Computed values

When the Cu_Al–Ti_Al defect pair in aluminium [Fm-3m] (108 atoms in the defect-free supercell) is calculated with RPBE on rescaled r2SCAN geometries (remark: not checked against measurements; takes r2SCAN's k-mesh correction, which is too large for this functional; may not be converged with the k-mesh; only an order of magnitude, with no vibrational entropy), the log10 of the equilibrium pairing constant (the pairs' concentration over the product of the lone atoms', all per host atom, in dilute solution at 100 °C) is 2.4 and the log10 of the equilibrium pairing constant (the pairs' concentration over the product of the lone atoms', all per host atom, in dilute solution at 400 °C) is 2.0.
When the Mg_Cu–S_Cu defect pair in copper [Fm-3m] (108 atoms in the defect-free supercell) is calculated with PBEsol on rescaled r2SCAN geometries (remark: not checked against measurements; only an order of magnitude, with no vibrational entropy), the log10 of the equilibrium pairing constant (the pairs' concentration over the product of the lone atoms', all per host atom, in dilute solution at 100 °C) is 3.4 and the log10 of the equilibrium pairing constant (the pairs' concentration over the product of the lone atoms', all per host atom, in dilute solution at 400 °C) is 2.4.